{"compound": "Au1 Sc1 Sn1", "system": "(10-10) film, approximately 8 Å thick, indexed in the unit cell of the ordered structure", "method": "LDA", "DOS near EF (about ±0.2 eV) [states/eV per atom]": 0.696}
{"compound": "NbCo2Al3", "space_group": "P4/mmm", "method": "LDA", "DOS near EF (about ±0.2 eV) [states/eV per atom]": 0.565}